First-principles data

diamond cubic Si (space group Fd-3m, #227), (In_Si–B_Si) defect complex, charge -1, spin 1/2, about C3v symmetry, nucleus: Si with 4 Si at 2.36 Å, 6.33 Å from the atom with the most spin, mean of 3 alike by HSE06 (remark: the isotropic part lacks core polarization) → ²⁹Si Fermi contact term -2.57 MHz, ²⁹Si dipolar hyperfine coupling T (A∥ = a_iso + 2T) -1.34 MHz
4H-SiC (space group P63mc, #186), point defect Va_Si, 4H polytype, charge -2, spin 1, on the quasi-cubic site of Si, about Cs symmetry, nucleus: Si with 4 C at 1.82 to 1.90 Å, 4.89 Å from the atom with the most spin, mean of 2 alike by r2SCAN on HSE06 geometries (remark: not fully relaxed; the isotropic part lacks core polarization) → ²⁹Si Fermi contact term 10.6 MHz, ²⁹Si dipolar hyperfine coupling T (A∥ = a_iso + 2T) -0.27 MHz